DFT results

[PBEsol] orthorhombic La2Ga2O2Se3S in Pmc21: static dielectric constant κ = 22.4
[r²SCAN] hexagonal TiIrGe in P-6m2, +0.75% uniaxial strain along [0001] (remark: without LO-TO splitting): highest Γ-point phonon frequency = 261 1/cm